Simulation summary

Calculations on hexagonal Ni6BGa2 [P-62m, #189] with MACE-MPA-0 (machine-learned potential) yield an average volume per atom of 10.9 A^3/atom.
With optB86b-vdW, we obtain for tetragonal Ga2AsBi [P-4m2, #115] (under 0.5 GPa) an average volume per atom of 22.6 A^3/atom.
With PBE+D3(BJ), we obtain for HfMo2ReS8 [P3m1] an average volume per atom of 18.2 A^3/atom.
Calculations on tetragonal K2HF [P4/mmm, #123] (biaxially strained by +3% in the (110) plane) with DFT (r2SCAN) yield an average volume per atom of 21.2 A^3/atom.